Relaxed structures from a DFT study of MoOCl3 adsorbed on Mo(110) precovered with 3.6 C2H5 per nm²

They can include metastable forms and reference structures, such as a clean host or a free molecule. Learned potentials proposed many of the starting structures, and made any amorphous part.

A slab (C8Cl3H20Mo65O), relaxed in rev-vdW-DF2 with the first 32 atoms held:
97
Lattice="10.9074 0 0 -3.6358 10.2836 0 0 0 25" pbc="T T F"
Mo 0 0 6
Mo 2.727 0 6
Mo 5.454 0 6
Mo 8.181 0 6
Mo -0.909 2.571 6
Mo 1.818 2.571 6
Mo 4.545 2.571 6
Mo 7.272 2.571 6
Mo -1.818 5.142 6
Mo 0.909 5.142 6
Mo 3.636 5.142 6
Mo 6.363 5.142 6
Mo -2.727 7.713 6
Mo 0 7.713 6
Mo 2.727 7.713 6
Mo 5.454 7.713 6
Mo 0.909 1.285 8.226
Mo 3.636 1.285 8.226
Mo 6.363 1.285 8.226
Mo 9.089 1.285 8.226
Mo 0 3.856 8.226
Mo 2.727 3.856 8.226
Mo 5.454 3.856 8.226
Mo 8.181 3.856 8.226
Mo -0.909 6.427 8.226
Mo 1.818 6.427 8.226
Mo 4.545 6.427 8.226
Mo 7.272 6.427 8.226
Mo -1.818 8.998 8.226
Mo 0.909 8.998 8.226
Mo 3.636 8.998 8.226
Mo 6.363 8.998 8.226
Mo 5.448 0.014 10.44
Mo 7.276 2.566 10.418
Mo 0.909 5.15 10.439
Mo 4.565 10.27 10.426
Mo 0.011 0.005 10.462
Mo -0.909 2.574 10.463
Mo 1.817 2.561 10.493
Mo 4.546 2.563 10.456
Mo -1.814 5.136 10.458
Mo 3.629 5.134 10.473
Mo 6.374 5.146 10.464
Mo 0.009 7.696 10.474
Mo 2.73 7.669 10.465
Mo 5.439 7.732 10.475
Mo 8.169 7.736 10.517
Mo -0.918 10.27 10.469
Mo 9.105 1.321 12.533
Mo 0.87 8.977 12.546
Mo 6.398 1.265 12.602
Mo 0.006 3.831 12.614
Mo 5.467 3.757 12.59
Mo 2.671 3.878 12.607
Mo -0.804 6.374 12.644
Mo 7.27 6.41 12.575
Mo 3.593 9.055 12.583
Mo 0.894 1.273 12.69
Mo 3.647 1.32 12.679
Mo 8.107 3.896 12.679
Mo 4.567 6.411 12.685
Mo -1.852 8.999 12.686
Mo 1.902 6.372 12.786
Mo 6.351 8.94 12.886
C 3.929 2.947 14.341
C -0.384 2.145 14.352
C 8.384 5.432 14.422
C -0.536 8.212 14.36
H 3.983 0.678 14.598
H 9.494 1.775 14.619
H 7.952 3.189 14.628
H -0.414 3.252 14.608
H 4.889 3.498 14.578
H -0.312 7.147 14.629
H 0.445 8.691 14.648
H 1.495 1.008 14.713
H 3.133 3.645 14.742
H -1.502 5.761 14.718
Mo 4.234 8.026 14.706
H -2.556 9.132 14.708
H 7.697 6.247 14.759
O 5.982 8.896 14.769
Cl 6.942 0.085 14.887
Cl 5.215 5.871 15.119
C 3.974 1.672 15.18
C 8.085 4.159 15.222
C 0.618 1.469 15.271
Cl 2.132 6.759 15.33
C -1.645 8.736 15.261
H 4.91 1.603 15.749
H 0.161 0.639 15.828
H 7.135 4.248 15.764
H 3.127 1.595 15.872
H 8.894 3.923 15.93
H -2.074 7.938 15.885
H -1.313 9.56 15.908
H 1.084 2.192 15.958

A slab (C8Cl3H20Mo65O), relaxed in rev-vdW-DF2 with the first 32 atoms held:
97
Lattice="10.9074 0 0 -3.6358 10.2836 0 0 0 25" pbc="T T F"
Mo 0 0 6
Mo 2.727 0 6
Mo 5.454 0 6
Mo 8.181 0 6
Mo -0.909 2.571 6
Mo 1.818 2.571 6
Mo 4.545 2.571 6
Mo 7.272 2.571 6
Mo -1.818 5.142 6
Mo 0.909 5.142 6
Mo 3.636 5.142 6
Mo 6.363 5.142 6
Mo -2.727 7.713 6
Mo 0 7.713 6
Mo 2.727 7.713 6
Mo 5.454 7.713 6
Mo 0.909 1.285 8.226
Mo 3.636 1.285 8.226
Mo 6.363 1.285 8.226
Mo 9.089 1.285 8.226
Mo 0 3.856 8.226
Mo 2.727 3.856 8.226
Mo 5.454 3.856 8.226
Mo 8.181 3.856 8.226
Mo -0.909 6.427 8.226
Mo 1.818 6.427 8.226
Mo 4.545 6.427 8.226
Mo 7.272 6.427 8.226
Mo -1.818 8.998 8.226
Mo 0.909 8.998 8.226
Mo 3.636 8.998 8.226
Mo 6.363 8.998 8.226
Mo 10.9 0.005 10.434
Mo -0.899 2.59 10.403
Mo 9.082 5.148 10.441
Mo 0.001 7.72 10.45
Mo 2.726 0.015 10.46
Mo 5.45 0.024 10.462
Mo 1.825 2.567 10.46
Mo 4.535 2.577 10.504
Mo 7.272 2.565 10.463
Mo 3.645 5.131 10.475
Mo 6.356 5.137 10.491
Mo 0.92 5.159 10.476
Mo -2.711 7.697 10.482
Mo 2.737 7.711 10.474
Mo 5.438 7.705 10.468
Mo 4.557 10.263 10.488
Mo 0.017 3.856 12.541
Mo 0.907 1.348 12.588
Mo 6.298 1.3 12.611
Mo 9.123 1.306 12.641
Mo 8.23 3.858 12.595
Mo 1.786 6.446 12.641
Mo -1.875 8.974 12.603
Mo 0.843 8.961 12.553
Mo 3.574 1.255 12.7
Mo 2.728 3.924 12.663
Mo 5.436 3.893 12.714
Mo -0.893 6.416 12.713
Mo 7.374 6.356 12.652
Mo 4.559 6.458 12.675
Mo 6.438 8.918 12.66
Mo 3.601 9.055 12.693
O 4.957 8.234 14.019
C 8.497 5.422 14.448
C 2.271 1.882 14.497
C 4.327 4.748 14.491
C 0.731 7.382 14.458
H 4.178 0.711 14.627
H 6.105 3.336 14.596
H 8.37 4.291 14.611
H 0.747 8.517 14.58
H 1.218 1.564 14.734
H -1.306 5.489 14.659
H -0.341 7.187 14.732
Mo 5.318 10.247 14.655
H 3.276 4.506 14.785
H 4.427 5.814 14.814
H 2.286 2.921 14.877
Cl -3.238 9.348 14.905
Cl 6.554 0.07 14.953
C 3.257 1.003 15.242
C 5.322 3.877 15.247
H 6.765 6.456 15.391
H 2.647 7.124 15.503
H 2.814 0.048 15.552
C 7.789 6.115 15.629
C 1.588 6.848 15.624
H 1.517 5.752 15.692
H 4.834 3.057 15.784
H 5.941 4.451 15.945
H 8.349 7.01 15.927
H 3.704 1.497 16.119
Cl 9.402 1.574 16.31
H 7.729 5.448 16.505
H 1.249 7.266 16.588

A slab (C8Cl3H20Mo65O), relaxed in rev-vdW-DF2 with the first 32 atoms held:
97
Lattice="10.9074 0 0 -3.6358 10.2836 0 0 0 25" pbc="T T F"
Mo 0 0 6
Mo 2.727 0 6
Mo 5.454 0 6
Mo 8.181 0 6
Mo -0.909 2.571 6
Mo 1.818 2.571 6
Mo 4.545 2.571 6
Mo 7.272 2.571 6
Mo -1.818 5.142 6
Mo 0.909 5.142 6
Mo 3.636 5.142 6
Mo 6.363 5.142 6
Mo -2.727 7.713 6
Mo 0 7.713 6
Mo 2.727 7.713 6
Mo 5.454 7.713 6
Mo 0.909 1.285 8.226
Mo 3.636 1.285 8.226
Mo 6.363 1.285 8.226
Mo 9.089 1.285 8.226
Mo 0 3.856 8.226
Mo 2.727 3.856 8.226
Mo 5.454 3.856 8.226
Mo 8.181 3.856 8.226
Mo -0.909 6.427 8.226
Mo 1.818 6.427 8.226
Mo 4.545 6.427 8.226
Mo 7.272 6.427 8.226
Mo -1.818 8.998 8.226
Mo 0.909 8.998 8.226
Mo 3.636 8.998 8.226
Mo 6.363 8.998 8.226
Mo 2.713 0.006 10.445
Mo 5.45 0.028 10.414
Mo -0.893 2.578 10.446
Mo -0.003 7.717 10.44
Mo 2.719 7.679 10.421
Mo 10.898 0.013 10.505
Mo 1.821 2.554 10.452
Mo 4.565 2.584 10.464
Mo 7.288 2.567 10.491
Mo 0.909 5.139 10.474
Mo 3.653 5.126 10.455
Mo 6.362 5.136 10.496
Mo 9.081 5.159 10.46
Mo 5.449 7.709 10.475
Mo 8.172 7.704 10.495
Mo 4.557 10.278 10.481
Mo 0.08 3.851 12.544
Mo 3.653 1.212 12.562
Mo 2.753 3.934 12.605
Mo 8.228 3.87 12.596
Mo 1.771 6.438 12.614
Mo 0.919 8.938 12.555
Mo 3.531 8.995 12.557
Mo -1.851 9.052 12.604
Mo 6.274 1.234 12.669
Mo 0.977 1.339 12.718
Mo 9.122 1.305 12.735
Mo 5.426 3.876 12.721
Mo -0.901 6.442 12.708
Mo 4.574 6.416 12.687
Mo 7.361 6.415 12.665
Mo 6.399 8.93 12.786
O 4.694 8.093 13.97
C 2.299 0.62 14.437
C 4.194 4.619 14.458
C 8.476 5.529 14.456
C 0.771 7.411 14.453
H 3.38 0.876 14.648
H 6.065 3.358 14.631
H 8.298 4.416 14.589
H -1.314 5.547 14.628
H 0.81 8.551 14.573
Mo 4.733 10.123 14.61
H 0.497 1.953 14.667
H 3.142 4.258 14.684
H -0.301 7.226 14.729
H 4.185 5.68 14.801
H -1.435 9.84 14.777
Cl 6.11 0.547 15.193
C 1.395 1.533 15.248
Cl 8.904 2.141 15.283
C 5.209 3.816 15.253
Cl 6.846 9.208 15.335
H 2.685 7.193 15.504
H 1.926 2.43 15.592
H 6.776 6.386 15.586
C 1.633 6.889 15.621
H 4.771 2.938 15.742
H 1.589 5.792 15.684
C 7.843 6.149 15.716
H 5.749 4.428 15.988
H 8.344 7.091 15.972
H 0.902 1.023 16.086
H 7.938 5.463 16.577
H 1.279 7.297 16.584

A slab (C8Cl3H20Mo65O), relaxed in rev-vdW-DF2 with the first 32 atoms held:
97
Lattice="10.9074 0 0 -3.6358 10.2836 0 0 0 25" pbc="T T F"
Mo 0 0 6
Mo 2.727 0 6
Mo 5.454 0 6
Mo 8.181 0 6
Mo -0.909 2.571 6
Mo 1.818 2.571 6
Mo 4.545 2.571 6
Mo 7.272 2.571 6
Mo -1.818 5.142 6
Mo 0.909 5.142 6
Mo 3.636 5.142 6
Mo 6.363 5.142 6
Mo -2.727 7.713 6
Mo 0 7.713 6
Mo 2.727 7.713 6
Mo 5.454 7.713 6
Mo 0.909 1.285 8.226
Mo 3.636 1.285 8.226
Mo 6.363 1.285 8.226
Mo 9.089 1.285 8.226
Mo 0 3.856 8.226
Mo 2.727 3.856 8.226
Mo 5.454 3.856 8.226
Mo 8.181 3.856 8.226
Mo -0.909 6.427 8.226
Mo 1.818 6.427 8.226
Mo 4.545 6.427 8.226
Mo 7.272 6.427 8.226
Mo -1.818 8.998 8.226
Mo 0.909 8.998 8.226
Mo 3.636 8.998 8.226
Mo 6.363 8.998 8.226
Mo 5.437 0.004 10.433
Mo 4.542 2.561 10.433
Mo 7.287 2.566 10.443
Mo 3.624 5.139 10.437
Mo 6.381 5.143 10.433
Mo 0 0.008 10.457
Mo 1.807 2.576 10.463
Mo 9.992 2.582 10.479
Mo -1.793 5.146 10.458
Mo 0.893 5.138 10.471
Mo -2.731 7.736 10.508
Mo 0.004 7.702 10.505
Mo 2.725 7.683 10.476
Mo 5.441 7.737 10.48
Mo -0.898 10.266 10.458
Mo 4.566 10.28 10.475
Mo 0.886 1.275 12.519
Mo 2.707 3.874 12.55
Mo 6.37 1.314 12.568
Mo 5.432 3.823 12.553
Mo 8.154 3.836 12.599
Mo 7.297 6.315 12.607
Mo 4.577 6.387 12.61
Mo 0.85 9.007 12.594
Mo 3.544 9.027 12.633
Mo 3.656 1.333 12.664
Mo 9.096 1.285 12.675
Mo -0.886 6.408 12.682
Mo 1.905 6.391 12.732
Mo -1.853 9.008 12.704
Mo 0.013 3.898 12.752
Mo 6.324 8.979 12.854
C 7.822 2.171 14.363
C 3.865 3.023 14.388
H 0.935 3.117 14.361
C -0.646 8.285 14.466
H 3.859 0.757 14.646
H 6.796 1.793 14.635
H 7.732 3.26 14.64
H 4.878 3.449 14.629
H -2.49 9.595 14.595
H 9.764 1.087 14.708
Mo 4.36 7.784 14.679
O 5.999 8.832 14.745
H 3.169 3.802 14.783
C -0.718 4.619 14.784
Cl 5.934 5.85 14.812
H -0.586 7.229 14.786
H 0.353 8.691 14.761
Cl 2.752 9.596 15.03
H 9.204 4.307 15.146
C 3.701 1.742 15.208
C 0.398 3.707 15.229
H -0.543 5.628 15.178
C -1.766 8.969 15.239
C 8.842 1.473 15.256
Cl 2.318 6.435 15.297
H 8.425 0.591 15.749
H 2.7 1.678 15.657
H 1.229 4.245 15.699
H -2.431 8.253 15.738
H 0.072 2.878 15.87
H 4.463 1.66 16.001
H 9.245 2.159 16.012
H -1.391 9.711 15.96

A slab (C8Cl3H20Mo65O), relaxed in rev-vdW-DF2 with the first 32 atoms held:
97
Lattice="10.9074 0 0 -3.6358 10.2836 0 0 0 25" pbc="T T F"
Mo 0 0 6
Mo 2.727 0 6
Mo 5.454 0 6
Mo 8.181 0 6
Mo -0.909 2.571 6
Mo 1.818 2.571 6
Mo 4.545 2.571 6
Mo 7.272 2.571 6
Mo -1.818 5.142 6
Mo 0.909 5.142 6
Mo 3.636 5.142 6
Mo 6.363 5.142 6
Mo -2.727 7.713 6
Mo 0 7.713 6
Mo 2.727 7.713 6
Mo 5.454 7.713 6
Mo 0.909 1.285 8.226
Mo 3.636 1.285 8.226
Mo 6.363 1.285 8.226
Mo 9.089 1.285 8.226
Mo 0 3.856 8.226
Mo 2.727 3.856 8.226
Mo 5.454 3.856 8.226
Mo 8.181 3.856 8.226
Mo -0.909 6.427 8.226
Mo 1.818 6.427 8.226
Mo 4.545 6.427 8.226
Mo 7.272 6.427 8.226
Mo -1.818 8.998 8.226
Mo 0.909 8.998 8.226
Mo 3.636 8.998 8.226
Mo 6.363 8.998 8.226
Mo 2.701 0.035 10.437
Mo 0.911 5.165 10.401
Mo 5.46 7.721 10.443
Mo 4.526 10.265 10.421
Mo 5.44 0.002 10.466
Mo 10.889 0.002 10.457
Mo 1.826 2.581 10.482
Mo 4.551 2.569 10.486
Mo 7.272 2.578 10.514
Mo 9.998 2.555 10.465
Mo -1.817 5.139 10.495
Mo 3.671 5.129 10.482
Mo 6.371 5.129 10.482
Mo -2.724 7.711 10.45
Mo -0.018 7.72 10.461
Mo 2.737 7.713 10.467
Mo 1.809 6.46 12.537
Mo 6.297 8.999 12.537
Mo 6.358 1.242 12.575
Mo 0 3.9 12.591
Mo 2.692 3.874 12.589
Mo 4.611 6.343 12.637
Mo 7.302 6.462 12.613
Mo 3.585 8.928 12.648
Mo -1.832 8.997 12.613
Mo 0.853 9.04 12.578
Mo 0.96 1.192 12.749
Mo 9.014 1.217 12.691
Mo 3.685 1.312 12.723
Mo -0.937 6.482 12.674
Mo 8.194 3.838 12.772
Mo 5.449 3.906 12.818
C 2.026 8.1 14.329
C 5.231 1.965 14.424
C -2.136 7.407 14.394
H 4.016 6.117 14.561
H 1.801 7.021 14.589
O 0.884 1.355 14.709
H 3.029 1.384 14.695
Mo -0.583 2.54 14.688
H 5.523 3.007 14.737
C 4.626 5.159 14.691
H -0.282 6.17 14.656
H 7.764 6.998 14.692
H -2.221 8.509 14.653
H 1.089 8.637 14.676
H 4.187 8.629 14.693
H 6.133 1.375 14.752
Cl 1.298 4.214 14.857
H 3.813 4.481 15.002
Cl 8.959 0.616 15.126
C 4.014 1.539 15.249
C -1.042 6.783 15.246
C 3.182 8.556 15.218
Cl 8.334 3.851 15.332
H 6.36 6.066 15.703
H 2.988 9.531 15.683
H 4.19 0.594 15.782
H -0.439 7.548 15.754
C 5.511 5.402 15.917
H 3.724 2.317 15.975
H -1.43 6.056 15.97
H 3.402 7.821 16.011
H 5.926 4.462 16.311
H 4.925 5.863 16.733
